Computed values

With LAK on r²SCAN geometries, we obtain for a Zn atom (bonded to 4 O at 1.91 to 2.09 Å) in amorphous InGaZnO4 of low density (5.24 g/cm³) (defect-free, quenched sample 1) (remark: such values missed their lab check; a learned potential made the glass) a ⁶⁷Zn quadrupole coupling C_Q (eQV_zz/h) of -16.8 MHz.
Calculations on wurtzite GaN with Ca on 12.5% of the cation sites and Zr on 12.5% of the cation sites (stress-free, one quasi-random Ga36Ca6Zr6N48 cell) with r²SCAN+rVV10 (remark: not checked against measurements) yield a static dielectric constant in the c-plane, strain-clamped of 11.10 and a static dielectric constant parallel to c at constant strain, ε∥^S of 13.28.
Calculations on Si-N bond breaking by HF2⁻(aq) in SiCN modeled as a Si(CH3)2(NH2)-NHSiH3 cluster (3 extra explicit H2O, [etchant] = 1 M, associative pathway) with ωB97M-V/SMD//B3LYP-D4 (remark: this method missed its lab check; the change with temperature is unreliable; probably overstates the barrier, as another protonated group would leave first; ωB97M-V's Si-N barriers are far below those from measured etch rates) yield a free energy of activation ΔG_act (80 °C, max. rise from reactants or any prior minimum) of 80.3 kJ mol⁻¹ and a common logarithm of the transition-state theory (TST) rate per bond per second in 1 molar etchant at 80 °C of 1.0.
Calculations on Se-substitutional Cl in freestanding ML 2H-MoSe2 with r²SCAN+rVV10 (remark: such values missed their lab check) yield a (+/0) thermodynamic transition level above the valence band edge of 1.03 eV, a (+/0) thermodynamic transition level below the conduction band edge of 0.54 eV, a CTL (+1/0) w.r.t. vacuum of -4.55 eV, a (0/-) thermodynamic transition level above the valence band edge of 1.75 eV, a (0/-) thermodynamic transition level below the conduction band edge of -0.18 eV and a CTL (0/-1) w.r.t. vacuum of -3.83 eV.
With HSE06 hybrid DFT, we obtain for interstitial Ru in monoclinic HfO2 (P21/c) (net spin 2 μB at charge +2 and 1 μB at charge +1) (remark: the spin is unsure; such energies were too low in their lab check) a classical (Franck-Condon) emission energy for radiative electron capture at charge +2 of 2.15 eV and a vertical absorption energy for exciting an electron from the defect at charge +1 to the conduction band of 3.88 eV.
Calculations on one impact of a neutral 25 eV Ar atom on adsorbate-free Cu(111) (arriving at 90° to the surface plane, directed at a point 0.1 Å from the center of the broadest gap among the uppermost atoms, line of approach 1.36 and 1.47 Å from two top copper atoms, target at 0 K, depths beneath the host's outermost atom, negative toward the vacuum) with r²SCAN molecular dynamics (remark: one trajectory, not a mean) yield a kinetic energy of the projectile at t = 36.6 fs of 2.80 eV, a kinetic energy of the projectile at t = 78.4 fs of 0.44 eV, a kinetic energy of the projectile at t = 106.8 fs of 1.48 eV, a kinetic energy of the projectile at t = 129.2 fs of 2.04 eV, a kinetic energy of the projectile at t = 149.5 fs of 2.20 eV and a kinetic energy of the projectile at t = 169.3 fs of 2.22 eV.
Calculations on the gas-phase reaction TiCp2Me2 + NH3 → TiCp2Me(NH2) + CH4 with transition-state theory on CCSD(T)//PBE0-D3(BJ) (remark: not checked against measurements; the barrier from the reactants' complex may be much higher) yield a log10 k_eff (s⁻¹) per molecule at 100 Pa co-reactant pressure and 200 °C of -12.3, a log10 k_eff (s⁻¹) per molecule at 100 Pa co-reactant pressure and 300 °C of -9.8 and a log10 k_eff (s⁻¹) per molecule at 100 Pa co-reactant pressure and 400 °C of -8.0.
With a collision-limit estimate on CCSD(T)//PBE0-D3(BJ), we obtain for the gas-phase reaction [Lu(OMe)3]2 → 2 Lu(OMe)3 (remark: not checked against measurements) an upper bound on log10(k∞/s⁻¹) at 200 °C of -10.4, an upper bound on log10(k∞/s⁻¹) at 300 °C of -4.8 and an upper bound on log10(k∞/s⁻¹) at 400 °C of -0.9.
Calculations on the gas-phase dissociation GeMe(NMe2) → GeMe + NMe2 with CCSD(T)//ωB97X-D3(BJ) (remark: not checked against measurements) yield a dissociation energy at 0 K of 3.39 eV.
With r²SCAN+rVV10//rev-vdW-DF2, we obtain for the CCHC adsorbate on Co(0001) (remark: the same calculation in rev-vdW-DF2 missed its lab check) a formation energy with CH4(g) and H2(g) as reference states of 5.08 eV.
Calculations on breakdown of CH2CNCH2 already adsorbed on Al/Rh-terminated RhAl(110) into CH2N* and CH2C* with harmonic transition-state theory on r²SCAN+rVV10//rev-vdW-DF2 (remark: the same calculation in rev-vdW-DF2 missed its lab check on barriers) yield a log10 k_fwd (s⁻¹) at 200 °C of 2.1, a log10 k_fwd (s⁻¹) at 300 °C of 4.1, a log10 k_fwd (s⁻¹) at 400 °C of 5.6 and a log10 of the reverse reaction rate per site in s⁻¹ at unit coverages and 300 °C of 3.7.
Calculations on the reaction O-H* + Si3H8 → O-SiH2(SiH3)* + SiH4 on methyl-terminated amorphous SiO2 with residual OH (2.8 Si-CH3 and 1.4 OH per nm²), a model of SiOCH (at a gas pressure of 10 Pa, in a 1.45 nm² simulation cell) with transition-state theory on HSE06-D3(BJ)//r²SCAN+rVV10 (remark: r2SCAN+rVV10 missed its lab check on sticking probabilities; one patch of a glass that a learned potential made; the slab may have a lower form; with estimated vibrations) yield a log10 k_fwd (k_fwd in s⁻¹, adsorbed reactant) at 250 °C of -4.7.
With PBEsol ΔSCF on r²SCAN+rVV10 geometries, we obtain for a surface Si atom (bonded to 3 Co and 3 Si, and to C of the adsorbate; level with the adsorbate-free surface's top heavy atom) beside reacted AlMe2Cl (split into CH3AlCl (on Co and Si) and CH3 (on Si)) on (111)-oriented CoSi2 with a bare surface ending in the atomic planes Si, Co, Si (surface concentration Γ = 0.91 nm⁻²) (remark: its lab check passed, but had no case like this; other products may be lower) a Si 2p3/2 core-level binding energy relative to EF (calibrated against one experimental peak) of 99.19 eV and a Si 2p3/2 core-level shift with respect to the substrate line of -0.38 eV.
With r2SCAN meta-GGA, we obtain for Cr substituting for Al at the (112) antiphase boundary in AlNi (Pm-3m) (displacement vector 1/2[11-1]) (remark: this method probably overstates the magnetism) a Bader charge of Cr at the site nearest the fault plane of 0.42 e, a nearest-neighbour distance of Cr at the site closest to the fault plane of 2.499 Å, a Q_Bader(Cr), far from the fault of 0.68 e, a Cr nearest-neighbour distance far from the fault plane of 2.522 Å and a V_rel (far from the fault) of 1.4 Å^3.
Calculations on O-segregated Mo(001)/TiN(001) coincidence interface (area per solute 0.79 nm², supercell with 8:9 surface cells, rotation angle 45°, in-plane strains in TiN of -0.7% and -0.7%) with DFT (PBEsol) (remark: not checked against measurements; an idealized interface, with no sites tried inside the TiN) yield an impurity segregation energy at the preferred site with respect to an interstitial position in bulk Mo (negative = exothermic) of -2.37 eV.
Calculations on a free-standing (001) film of 3 cation layers cut from monoclinic (P21/c) ZrO2 (bare) with r²SCAN+rVV10 (remark: not checked against measurements; it may have no barrier to the lower form; only metastable) yield an average bond length of 2-fold coordinated O at the surface with the higher vacuum level of 2.04 Å, a mean Bader charge on O atoms coordinated to 2 cations on the higher-vacuum-level face of -1.28 e, an average bond length of 3-fold coordinated O at the surface with the higher vacuum level of 2.06 Å, a mean Bader charge on O atoms coordinated to 3 cations on the higher-vacuum-level face of -1.29 e, an average bond length of 4-fold coordinated O at the surface with the higher vacuum level of 2.26 Å and a mean Bader charge on O atoms coordinated to 4 cations on the higher-vacuum-level face of -1.37 e.